rev-vdW-DF2 run on pristine (110) surface of rutile TiO2, ordered monolayer of the carboxylic acid C7H5F9O2 (R-COOH → RCOO* + H*, R = 1H,1H,2H,2H-perfluorohexyl, H* on a surface anion), packing density 2.09 molecules/nm², 2 per supercell (remark: this kind of calculation missed its lab check; sensitive to the slab's thickness; such tilts were far too large) finished: mean tilt of the tails from the surface normal = 74 degrees
rev-vdW-DF2 run on bare (100)-oriented MgO surface, ordered monolayer of the amine C6H7N (R-NH2 → RNH2*, R = phenyl), packing density 4.55 molecules/nm², 2 per supercell (remark: this kind of calculation missed its lab check; such tilts were far too large; not every molecule is bonded to the surface) finished: mean tilt of the tails from the surface normal = 43.5 degrees
rev-vdW-DF2 run on bare Cu(110), ordered monolayer of the phosphonic acid C4H11O3P (R-PO(OH)2 → RPO3H* + ½ H2, R = butyl), 3.19 molecules per nm², 2 per cell (remark: this kind of calculation missed its lab check; such tilts were far too large) finished: mean tilt of the tails from the surface normal = 65.5 degrees
rev-vdW-DF2 run on unmodified rhodium (111), ordered monolayer of the carboxylic acid C13H10O2 (R-COOH → RCOO* + ½ H2, R = biphenyl-4-yl), packing density 4.6 molecules/nm², 2 per supercell (remark: this kind of calculation missed its lab check; such tilts were far too large) finished: mean tilt of the tails from the surface normal = 1 degrees
rev-vdW-DF2 run on unmodified iridium (111), ordered monolayer of the alkyne C12H5F17 (R-C≡CH → RCC* + ½ H2, R = 1H,1H,2H,2H-perfluorodecyl), packing density 3.14 molecules/nm², 2 per supercell (remark: this kind of calculation missed its lab check; such tilts were far too large) finished: mean tilt of the tails from the surface normal = 39 degrees